Crystal	Case	Method	Remark	Standard deviation of the whole ESR pattern from In, Ga and H hyperfine splittings [mT]	Standard deviation of the whole ESR pattern from In, Ga and H hyperfine splittings (without the nucleus that adds most) [mT]	Participation ratio of the spin (as a share of a cell of about 170 atoms)
InGaZnO$_4$ in the amorphous phase	O vacancy holding one H (charge 0; as H on metal; the missing O was bonded to 1 Ga and 3 Zn; nearest metals Zn at 1.7 Å, Zn at 1.9 Å, Ga at 2.1 Å, Zn at 2.2 Å and In at 3.4 Å)	LAK on r²SCAN geometries	not checked against measurements; a learned potential made the glass; it may ionize in a larger cell; this form is never the stable one in HSE06	20.3	8.3	0.060